Within r²SCAN+rVV10, Na2TiSnCl8 [P2/m] is found to have an electron effective mass of 0.88 electron masses.
Within r2SCAN meta-GGA, CuIrF$_{6}$ [C2/c] is found to have an electron effective mass of 4.70 electron masses.
Sr$_{3}$HgBr$_{8}$ [R$\bar{3}$m] was studied in r²SCAN+rVV10, where its electron effective mass equals 0.46 electron masses.
Within r²SCAN+rVV10, PbUSn2S6 [R3] is found to have an electron effective mass of 37.00 electron masses.
Within r²SCAN+rVV10, C$_{6}$H$_{6}$N$_{2}$O$_{3}$ [P$\bar{1}$] is found to have an electron effective mass of 4.50 electron masses.
C$_{20}$H$_{22}$F$_{4}$I$_{2}$N$_{4}$O$_{2}$ [P$\bar{1}$] was studied in r²SCAN+rVV10, where its electron effective mass equals 3.70 electron masses.
Within r2SCAN meta-GGA, K$_{3}$LuV$_{2}$O$_{8}$ [P$\bar{3}$m1] is found to have an electron effective mass of 1.90 electron masses.
Mg(NO3)2·2H2O [P21/c] was studied in r²SCAN+rVV10, where its electron effective mass equals 4.50 electron masses.